When Mn3Fe3Co(11-20) surface in R3m (6.1 Å thick) is calculated with PBEsol (remark: not the ground state; doubtful), the magnetic moment per atom is 1.18 Bohr magnetons per atom.
When YZr2Pd9 in P4/mmm is calculated with MS-PBEl, the electronic density of states near the Fermi level (within about 0.4 eV) is 0.192 states/eV per atom.
When Rb2ZrBr3Cl3 in Fmm2 is calculated with HSE06, the calculated density is 3.331 g cm⁻³, the average nearest-neighbor distance is 2.802 Å, the a-axis lattice constant is 10.52 Å, the lattice parameter b is 10.78 Å, the c is 10.70 Å and the average nearest-neighbor distance for bromine atoms is 2.638 Å.
When CdZn7SeTe7 in Pm is calculated with RS-DDH, the calculated widest band gap in the vicinity of the Fermi level is 1.660 eV and the calculated energy gap between occupied and unoccupied states is 1.660 eV.
We ran SevenNet-0 (machine-learned potential) on Sr2CaTcO6 in I4/m and found that its volume is 14.1 Å³ per atom.
When Ta4Mo3Ir in Pmmm is calculated with vdW-DF3-opt1, the calculated bandgap is 0.00 eV.
When FeCoNi6 in Cmcm is calculated with HSE06 (remark: doubtful: the run may have ended in a false, metastable or unconverged electronic or spin state), the magnetic moment per atom is 1.20 Bohr magnetons per atom.
When a neutral Ni-site vacancy (V(Ni)) in YNi4In in F-43m (pure-element reservoirs, 24-atom supercell) is calculated with r2SCAN, the formation energy is 1.46 eV.
When neutral Au on the Ir site (Au(Ir)) in Sr2IrAuIn4 in Amm2 (periodic cell with 32 atoms) is calculated with r2SCAN+D3(BJ)+SOC, the electronic density of states near the Fermi level (within about 0.4 eV) is 0.431 states/eV per atom.
When La2PdAs(001) surface in Cmcm (8.7 Å thick) is calculated with PBEsol, the electronic density of states near the Fermi level (within about 0.2 eV) is 0.841 states/eV per atom.
We ran HSE06 on HfTi3Mn2 in P4/mmm (remark: doubtful: it includes the strain energy of another functional's geometry) and found that its formation energy from the elements is 0.37 eV per atom.
When a neutral Ni vacancy in Sc2RuNi in Fm-3m (32-atom cell) is calculated with HSE06, the electronic density of states near the Fermi level (within about 0.4 eV) is 0.359 states/eV per atom.
When NaGeSb in P63mc is calculated with PBEsol, the formation energy from the elements is -0.17 eV per atom.
When LiNbO3-type ZnGeO3 in R3c is calculated with GW (G₀W₀@r2SCAN), the calculated widest band gap in the vicinity of the Fermi level is 4.125 eV and the calculated energy gap between occupied and unoccupied states is 4.125 eV.
We ran r2SCAN on ilmenite-type ZnSnO3(10-11) surface (17.5 Å thick) and found that its EA is 5.18 eV.
When Bi4Se4I3Cl in Pm is calculated with r2SCAN+SOC, the calculated bandgap is 1.13 eV.